Calculations on In3Se2S (space group Pnnm) with r2SCAN+rVV10 yield a total magnetic moment per atom of 0.00 μB per atom.
Calculations on Na4Mg2Al20O33F2 (space group R-3m) with r2SCAN meta-GGA yield a total magnetic moment per atom of 0.00 μB per atom.
Calculations on TiVInC (space group P63mc) with r2SCAN meta-GGA (remark: the magnetic order is undecided) yield a total magnetic moment per atom of 0.00 μB per atom.
Calculations on Ba6Mg19In4 (space group F-43m) with BEEF-vdW yield a total magnetic moment per atom of 0.00 μB per atom.
With r2SCAN+rVV10, we obtain for VTe4 (space group P4/mcc) a total magnetic moment per atom of 0.00 μB per atom.
Calculations on B1 SrTe with r2SCAN meta-GGA yield a total magnetic moment per atom of 0.00 μB per atom.
Calculations on Pd2AgHg (space group Amm2) with r2SCAN meta-GGA yield a total magnetic moment per atom of 0.00 μB per atom.
With r2SCAN+rVV10, we obtain for BaHfAu2Ga2 (space group P-6m2) a total magnetic moment per atom of 0.00 μB per atom.
With r2SCAN+rVV10, we obtain for Y5Zr2N6F2 (space group R-3m) a total magnetic moment per atom of 0.00 μB per atom.
Calculations on LiBaAl3N4 (space group I41/a) with r2SCAN+rVV10 yield a total magnetic moment per atom of 0.00 μB per atom.
With r2SCAN meta-GGA, we obtain for Ba2Ru2Cu4P5 (space group I4mm) a total magnetic moment per atom of 0.00 μB per atom.
Calculations on RbSbS3 (space group P21) with r2SCAN+rVV10 yield a total magnetic moment per atom of 0.00 μB per atom.